First-principles data

When an In atom (bonded to 6 O; 3.38 Å from the defect) at interstitial H (charge -1; as H on metal; nearest metals Ga at 1.6 Å, In at 2.0 Å, Ga at 2.9 Å, Ga at 3.1 Å and Ga at 3.1 Å) in amorphous InGaZnO4 of low density (5.24 g/cm³) is calculated with HSE06 on r²SCAN geometries (remark: such values missed their lab check, which had only other elements; a learned potential made the glass; usually not the lowest form at this charge), the quadrupole coupling C_Q of ¹¹⁵In is -258 MHz.